Compound  Symmetry  Case  Functional  Remark  Result
Sc3Fe2RuSi3  Amm2  -  OFR2  -  magnetic moment 0.07 Bohr magnetons per atom
orthorhombic Br1 Cl1 O2 Tl2  Pmm2  2D sheet, 1 layer thick  r²SCAN+D3(BJ)  doubtful  ionisation energy 7.80 eV
CuTeSeCl  P21/c  -  r²SCAN+D3(BJ)  doubtful  average electron effective mass 0.83 m0
tetragonal strontium gold germanide Sr₅Au₄Ge(110) surface  P4/mmm  t_film = 10.6 Å  DFT-r2SCAN  -  surface energy per unit area 0.58 J m⁻²
orthorhombic Ca-Cu-Ga compound Ca₂Cu₂Ga(100) surface  Immm  t_film = 6.3 Å  DFT-r2SCAN  doubtful  DOS within ~0.2 eV of E_F 0.552 states/eV per atom
C49 ZrSi₂(100) surface  -  t_film = 5.5 Å  DFT-r2SCAN  -  DOS within ~0.2 eV of E_F 0.740 states/eV per atom
Ge1 Hf1 Te1  -  (100) thin film, thickness ≈ 10 Å, Pb substituted for the outermost Ge  DFT-HSE06  -  DOS within ~0.2 eV of E_F 0.231 states/eV per atom
rhombohedral Co-Zn compound Co₃Zn(101̄0) surface  R3̄m  t_film = 5.8 Å  DFT-PBEsol  -  DOS within ~0.2 eV of E_F 1.069 states/eV per atom; spin polarization ratio near the Fermi energy -61.39 %; maximum atom-resolved spin moment 1.817 μB
orthorhombic Sr-Mg-Au-Sn compound Sr₃Mg₂Au₃Sn  Amm2  -  DFT-PBEsol  -  Hill shear modulus 21.98 GPa; E_Hill 57.37 GPa; VRH Poisson's ratio 0.305; longitudinal sound velocity v_l (polycrystalline) 3.259 km/s; speed of sound (shear waves, polycrystal) 1.725 km/s; Debye temperature from elastic constants 195.0 K
O3 Pd1 Se1  -  hydrogen dopant on an oxygen site (H_O) (3-fold site) in a sheet, 1 out of 18  DFT-PBEsol  doubtful  substitution energy E_sub 1.97 eV
Co2HfSi2  I4/mmm  Ag substituting for Co, 1 in 10  DFT-HSE06  -  substitution energy E_sub 2.66 eV
trigonal potassium rhodium selenide KRhSe₂(101̄0) surface  P3̄m1  t_film = 13.2 Å  HISS+SOC  -  calculated smallest direct gap 1.863 eV